Calculated properties

Formula, Space group, Method, Result
monoclinic C11H6O10, "P2_1/c, no. 14", DD-r2SCANH, calculated energy band gap 6.0 eV
TaC/HfO2 (1.8 nm)/SiO2 (0.7 nm) with 3 N in the oxygen plane, -, PBEsol rigid separation, interfacial separation energy 7.13 J m-2
tetragonal SrK2Br3Cl, "P-4, no. 81", r²SCAN, density ρ 3.31 g/cm^3; atomization energy per atom 3.50 eV atom⁻¹
rhombohedral Tl2LiCsO4, "R3m, no. 160", r²SCAN, formation energy per atom -1.1 eV atom⁻¹